First-principles data

Formula & Symmetry & System & Theory & Ionization potential (IP) [eV] \\
\hline
BaSrCu$_{2}$O$_{4}$ & Amm2 & (100)-oriented surface, outermost layer SrCuO$_{2}$, subsurface BaCuO$_{2}$, from the bulk band edges & HSE06 & 4.68 \\